DFT results

With PBEsol on r2SCAN geometries, we obtain for a La_{Co} center in cubic CoSi₂ (space group Fm3̄m) (remark: not checked against measurements) a dissolution energy of La with elemental bulk La and Co as reference states of 5.13 eV. With RPBE on r2SCAN geometries, we obtain for a Cu_{Si} center in cubic RuSi (space group Pm3̄m) (remark: not checked against measurements; may not be converged with the cell's size) a dissolution energy of Cu with elemental bulk Cu and Si as reference states of 0.76 eV. With PBEsol on r2SCAN geometries, we obtain for a Beᵢ center in orthorhombic Mo₂C (space group Pbcn) (remark: not checked against measurements) a Be defect formation energy (reference: elemental bulk Be) of 1.72 eV. Calculations on interstitial Ni in amorphous SnO₂ (charge state +2, EF at midgap, averaged over the lowest-energy site of each cell) with PBEsol on r2SCAN geometries (remark: not checked against measurements; a learned potential made the glass; charge or spin leaves the guest in some cells; this method may prefer other sites) yield a solution energy with respect to elemental bulk Ni of -2.53 eV and a solution energy relative to a free Ni atom of -7.99 eV. With optB86b-vdW on r2SCAN geometries, we obtain for Mn on Al's site in NbAl3 (space group I4/mmm) (the lowest of the inequivalent sites) (remark: not checked against measurements) a dissolution energy of Mn with elemental bulk Mn and Al as reference states of 1.09 eV. With RPBE on r2SCAN geometries, we obtain for a Co_{Al} center in cubic AuAl₂ (space group Fm3̄m) (remark: not checked against measurements) a dissolution energy of Co with elemental bulk Co and Al as reference states of 1.52 eV. With PBE0-D3(BJ) on r2SCAN+rVV10 geometries, we obtain for one Ne atom in amorphous Ga2O3 (at one cell's lowest site, centred 2.72 Å from the nearest atom of the undisturbed glass, closest contact Ne to O 2.78 Å) (remark: not checked against measurements; a learned potential made the glass) a binding energy of the dissolved species in the host (free gas as zero, negative if bound) of 0.04 eV. With RPBE on r2SCAN geometries, we obtain for a Ta_{Si} center in cubic Ni₃Si (space group Pm3̄m) (chemical-potential range limited by precipitation of the pure elements or by vacancies forming spontaneously, without other compounds as competing phases) (remark: not checked against measurements) a dissolution energy of Ta from bulk Ta (Ni-rich) of -1.11 eV and a dissolution energy of Ta from bulk Ta (Si-rich) of 0.60 eV. With PBEsol on r2SCAN geometries, we obtain for interstitial Re in amorphous Ir₄₅Ta₅₅ (relaxed from the largest voids, site-averaged) (remark: not checked against measurements; a learned potential made the glass) a solution energy with respect to elemental bulk Re of 0.48 eV and a solution energy at the saddle point of the lowest-barrier hop, relative to bulk Re of 2.06 eV. With r2SCAN+rVV10 on r2SCAN geometries, we obtain for interstitial Co in amorphous Al₂SiO₅ (charge state +2, EF at midgap, averaged over the lowest-energy site of each cell) (remark: not checked against measurements; a learned potential made the glass) a solution energy with respect to elemental bulk Co of 1.43 eV and a solution energy relative to a free Co atom of -3.46 eV. With DD-PBE0 on r2SCAN geometries, we obtain for an extra Ag atom in organosilicate glass (SiCOH) with CH2 as a quarter of its bridges (charge -1, Fermi level at mid-gap, mean over cells' lowest sites) (remark: not checked against measurements; the glass is a bond-switching model) a solution energy relative to a free Ag atom of 1.41 eV. Calculations on Sb on Ru's site in RuTi (space group Pm-3m) (rich limits set by the pure elements or spontaneous vacancies, ignoring other compounds) with RPBE on r2SCAN geometries (remark: not checked against measurements) yield a dissolution energy of Sb from bulk Sb (Ru-rich) of 2.22 eV and a dissolution energy of Sb from bulk Sb (Ti-rich) of 0.74 eV. With PBE0-D3(BJ) on r2SCAN+rVV10 geometries, we obtain for one Ar atom in a-LaAlO₃ (lowest-energy site in one cell, centered 2.21 Å from the nearest atom of the pristine glass, shortest contact Ar–O 2.76 Å) (remark: not checked against measurements; a learned potential made the glass; bonds of the glass change) a binding energy of the dissolved species in the host (free gas as zero, negative if bound) of 1.08 eV. Calculations on a Sc_{Pt} center in cubic PtAl₂ (space group Fm3̄m) (chemical-potential range limited by precipitation of the pure elements or by vacancies forming spontaneously, without other compounds as competing phases) with PBEsol on r2SCAN geometries (remark: not checked against measurements) yield a dissolution energy of Sc from bulk Sc (Pt-rich) of 4.00 eV and a dissolution energy of Sc from bulk Sc (Al-rich) of 1.40 eV. Calculations on an extra Ni atom in amorphous MgSiO3 (charge -1, Fermi level at mid-gap, mean over cells' lowest sites) with r2SCAN meta-GGA (remark: not checked against measurements; a learned potential made the glass) yield a solution energy with respect to elemental bulk Ni of 3.38 eV and a solution energy relative to a free Ni atom of -1.21 eV. Calculations on a Niᵢ center in hexagonal Ti₂AlC (space group P6₃/mmc) with PBEsol on r2SCAN geometries (remark: not checked against measurements) yield a Ni defect formation energy (reference: elemental bulk Ni) of 0.00 eV. Calculations on Ti_i in a-SiCN:H ([H] = 39 at.%) (charge state +2, EF at midgap, averaged over the lowest-energy site of each cell) with r2SCAN+rVV10 on r2SCAN geometries (remark: not checked against measurements; the glass is a bond-switching model; the glass settled further in some cells) yield a solution energy with respect to elemental bulk Ti of 1.92 eV and a solution energy relative to a free Ti atom of -2.95 eV. Calculations on interstitial Cr in amorphous Si₃N₄ (charge state +2, EF at midgap, averaged over the lowest-energy site of each cell) with HSE06 on r2SCAN geometries (remark: not checked against measurements; a learned potential made the glass; the guest binds to a flaw of the glass in some cells; the glass settled further in some cells) yield a solution energy relative to a free Cr atom of -2.58 eV. With optB86b-vdW on r2SCAN geometries, we obtain for Au on Hf's site in HfC (space group Fm-3m) (rich limits set by the pure elements or spontaneous vacancies, ignoring other compounds) (remark: not checked against measurements) a dissolution energy of Au from bulk Au (Hf-rich) of 6.45 eV and a dissolution energy of Au from bulk Au (C-rich) of 5.04 eV. With PBEsol on r2SCAN geometries, we obtain for Bi on C's site in Ta2C (space group P-3m1) (remark: not checked against measurements) a solution energy of Bi relative to bulk Bi and diamond of 10.74 eV. With r2SCAN meta-GGA, we obtain for interstitial Ir in amorphous MgAl₂O₄ (charge state +3, EF at midgap, averaged over the lowest-energy site of each cell) (remark: not checked against measurements; a learned potential made the glass) a solution energy with respect to elemental bulk Ir of 6.16 eV and a solution energy relative to a free Ir atom of -0.94 eV. Calculations on one H2 molecule in a-Na₂Si₂O₅ (lowest-energy site in one cell, centered 2.47 Å from the nearest atom of the pristine glass, shortest contact H–O 2.36 Å) with r2SCAN on r2SCAN+rVV10 geometries (remark: not checked against measurements; a learned potential made the glass; bonds of the glass change) yield a binding energy of the dissolved species in the host (free gas as zero, negative if bound) of -0.05 eV. Calculations on an extra Ni atom in OSG (SiCOH) with a methyl group on every Si (charge state 0, averaged over the lowest-energy site in each cell) with PBEsol on r2SCAN geometries (remark: not checked against measurements; the glass is a bond-switching model) yield a solution energy with respect to elemental bulk Ni of 2.82 eV and a solution energy relative to a free Ni atom of -2.64 eV. With optB86b-vdW on r2SCAN geometries, we obtain for a Mn_{Mo} center in cubic Mo₃Si (space group Pm3̄n) (chemical-potential range limited by precipitation of the pure elements or by vacancies forming spontaneously, without other compounds as competing phases) (remark: not checked against measurements) a dissolution energy of Mn from bulk Mn (Mo-rich) of 0.50 eV and a dissolution energy of Mn from bulk Mn (Si-rich) of 0.09 eV.